DFT results

PET-OMat-S (machine-learned potential) gives Li$_2$VSe$_2$ [No. 42] (+2% equibiaxial strain in (001)) an E$_{strained}$ − E$_{unstrained}$ of 3.094 meV/atom and a mean in-plane stress σ$_∥$ (positive = tensile) of 1.190 GPa. PET-MAD-S 1.6 (machine-learned potential) gives Sc5N4P [I4/m] (+2.25% biaxial strain in the (001) plane, other dimensions held) an E$_{strained}$ − E$_{unstrained}$ of 15.92 meV/atom and a mean in-plane stress σ$_∥$ (positive = tensile) of 8.338 GPa. PBE predicts that cubic indium nitride (+3% equibiaxial strain in (111)) has an E$_{strained}$ − E$_{unstrained}$ of 20.86 meV/atom and a mean in-plane stress σ$_∥$ (positive = tensile) of 6.979 GPa. PBE predicts that epsilon-iron monosilicide ((111) in-plane biaxial strain of +1%, no out-of-plane cell relaxation) has an E$_{strained}$ − E$_{unstrained}$ of 3.454 meV/atom and a mean in-plane stress σ$_∥$ (positive = tensile) of 5.122 GPa. PET-OMat-S+D3(BJ) (machine-learned potential) predicts that Ca$_3$MnO$_4$ [No. 12] (+0.5% equibiaxial strain in (010)) has an E$_{strained}$ − E$_{unstrained}$ of 0.457 meV/atom and a mean in-plane stress σ$_∥$ (positive = tensile) of 1.117 GPa. PET-OMAD-S+D3(BJ) (machine-learned potential) predicts that 2H-WSe2 [P63/mmc] (+0.8% biaxial strain in the (0001) plane) has an E$_{strained}$ − E$_{unstrained}$ of 1.936 meV/atom and a mean in-plane stress σ$_∥$ (positive = tensile) of 2.027 GPa. rigid-ion Morse (force field) gives Zn$_2$Sc$_2$O$_5$ [No. 194] ((11$\bar{2}$0) in-plane biaxial strain of -2.25%, no out-of-plane cell relaxation) an E$_{strained}$ − E$_{unstrained}$ of 14.17 meV/atom and a mean in-plane stress σ$_∥$ (positive = tensile) of -8.595 GPa. PBEsol predicts that β-Y2Si2O7 [C2/m] (-3% biaxial strain in the (100) plane) has an E$_{strained}$ − E$_{unstrained}$ of 13.79 meV/atom and a mean in-plane stress σ$_∥$ (positive = tensile) of -5.620 GPa.